{"compound": "amorphous indium gallium zinc oxide with an atomic ratio of In:Ga:Zn = 1:2:1", "system": "In atom (neighbours O at 2.05, 2.09, 2.13, 2.19, 2.23 and 2.59 Å; nearest metal Ga at 2.79 Å; 4.06 Å from the defect) at interstitial H (charge 0; as H on metal; nearest metals Zn at 1.7 Å, Ga at 2.3 Å, Ga at 2.6 Å, Ga at 2.9 Å and Ga at 3.0 Å)", "method": "LAK on r2SCAN geometries", "remark": "a learned potential made the glass; this form is never the stable one in HSE06", "integrated s spin density within the atom's PAW sphere [electrons]": -0.001, "spin-up minus spin-down p occupancy of the atom's PAW sphere [electrons]": 0.000, "d-projected spin population within the atomic PAW sphere [electrons]": 0.001}
{"compound": "decomposition of adsorbed CH3C to adsorbed CH3 and adsorbed atomic carbon on the Rh(111) surface", "method": "r2SCAN+rVV10//rev-vdW-DF2", "remark": "the same calculation in rev-vdW-DF2 missed its lab check; the slab's lower magnetic state isn't used", "activation barrier relative to the adsorbed reactant [eV]": 1.66}
{"compound": "one Co atom on free-standing pristine monolayer 1T-SnS2", "method": "HSE06+rVV10 on r2SCAN+rVV10 geometries", "remark": "the same calculation in r2SCAN+rVV10 missed its lab check", "adsorption energy at the most stable site, relative to the isolated atom (positive = bound) [eV]": 2.92, "ETS (through-sheet penetration, free atom = 0) [eV]": -0.60}
{"compound": "Ruddlesden-Popper Sr3Ti2O7 with 2 Pb for Sr in 2 formula units", "system": "lowest arrangement found, stress-free, space group P-1, the ideal Ruddlesden-Popper cell's axes a ≤ b, single domain at 0 K and fixed strain", "method": "DFT (LDA)", "remark": "the same calculation in r2SCAN+rVV10 missed its lab check", "mean zero-frequency dielectric permittivity ε(0)": 87.3, "static εr (E ∥ a)": 137, "b-axis static k value": 65.0, "c-axis static κ": 59.7}
{"compound": "wurtzite-type AlN with gallium substituted on 8.33% and lutetium on 8.33% of the cation sites", "system": "stress-free, Al40Ga4Lu4N48 SQS supercell, one configuration", "method": "r2SCAN+rVV10", "piezoelectrically stiffened longitudinal sound velocity along the c axis [km/s]": 9.19}
{"compound": "dissociative ionization of gaseous BCl3(AsH3) into BCl2(AsH3) + Cl⁺ + 2 e⁻ by electron impact", "method": "B2GP-PLYP-D3(BJ)//ωB97X-D3(BJ)", "remark": "not checked against measurements", "thermodynamic threshold (T = 0 K) [eV]": 17.47}
{"compound": "polar orthorhombic Hf0.5Zr0.5O2 (space group 29) with cation-site Be at 3.12% and compensating O vacancies on 1.56% of the O sublattice", "system": "0 GPa, Zr16Hf15BeO63 quasirandom supercell, single configuration, single domain, 1-axis on the long axis, 3-axis on the polarization vector as defined from cubic fluorite", "method": "DFT-PBEsol", "remark": "not checked against measurements", "C11 [GPa]": 352, "C22 [GPa]": 368, "C33 [GPa]": 359, "C23 [GPa]": 120, "C13 [GPa]": 107, "C12 [GPa]": 138}
{"compound": "the gas-phase dissociative ionization e⁻ + Si(O)MeF → Si(O)Me⁺ + F + 2 e⁻", "method": "r2SCAN-D4//ωB97X-D3(BJ)", "remark": "not checked against measurements", "thermodynamic threshold (T = 0 K) [eV]": 14.56}
{"compound": "amorphous In-Ga-Zn oxide (In:Ga:Zn = 1:1:2)", "system": "O atom (neighbours Zn at 1.95 Å (which has 4 O), Zn at 1.98 Å (4 O), Zn at 1.98 Å (4 O), In at 2.24 Å (4 O); 3.75 Å from the defect) at an O vacancy (charge +1; the missing O was bonded to 2 In and 1 Ga; nearest metals In at 2.1 Å, Ga at 2.5 Å, In at 2.6 Å, Zn at 3.1 Å and In at 4.0 Å)", "method": "HSE06 on r2SCAN geometries", "remark": "not checked against measurements; a learned potential made the glass; this form is never the stable one in HSE06", "isotropic ¹⁷O hyperfine constant a_iso [MHz]": -69.1, "¹⁷O hyperfine tensor eigenvalue closest to zero [MHz]": -55.0, "intermediate-magnitude principal value of the ¹⁷O hyperfine tensor [MHz]": -55.3, "¹⁷O hyperfine principal value (largest in magnitude) [MHz]": -96.9}
{"compound": "aqueous cleavage of the Si-O bond of Si(CH2Cl)(OH)2-OSiH3 (a cluster model of a low-k film or a silane's monolayer) by HF with H3O⁺", "system": "extra explicit H2O: 3, etchant: 1 mol/L, preassociated, mechanism: associative", "method": "PBE0-D3(BJ)/SMD//B3LYP-D4", "remark": "this method missed its lab check; the vibrations don't confirm a saddle", "Gibbs free energy change at 25 °C on going from the separated reactants to transition state 4 (breaking of the Si-O bond) [kJ/mol]": 50.6}
{"compound": "OH-terminated amorphous SiO2 (4.1 OH nm⁻²)", "system": "band of the symmetric Si-C stretch of CH3 bonded to Si (mixed with the motion of the slab's own bonds; one mode per cell) at the reacting site before the step O-H* + O-SiMe2(NMe2)* → (O)2SiMe2* + HNMe2 (earlier: SiMe2(NMe2)2 binds at O-H and loses NMe2 as HNMe2), A_cell = 1.5 nm²", "method": "DFT-PBEsol", "remark": "one small patch, and a learned potential made the glass", "mean length of the bonds involved in the stretch [angstrom]": 1.857}
{"compound": "AlF2* dissociation to AlF* + F* on the RhAl(110) surface exposing both Al and Rh", "method": "harmonic transition-state theory on RPBE//rev-vdW-DF2", "log10 of the forward rate constant in s⁻¹ at 200 °C": 4.9, "log10 of the forward rate constant in s⁻¹ at 300 °C": 6.3, "log10 of the forward rate constant in s⁻¹ at 400 °C": 7.3, "common logarithm of the rate constant of the back reaction in s⁻¹ per site, at 300 °C and unit coverages": 10.6}